3R-NbSe2 by GFN1-xTB (tight binding) (remark: doubtful: it relaxed to a cell whose proportions differ from the given one's by over 8%) => density of states within about 0.2 eV of the Fermi level 1.495 states/eV per atom, mean Fermi velocity 1.234 10⁵ m/s
HgGaSTe (P-3m1) by rVV10 (remark: without LO-TO splitting) => highest zone-center phonon frequency 330 cm⁻¹
GaSbSSe3 (P1) by HSE06 => formation energy -0.34 eV per atom
Co4AlIn2Ge (Pmmm, No. 47) by rVV10 (remark: doubtful: it includes the strain energy of another functional's geometry) => formation energy 0.05 eV per atom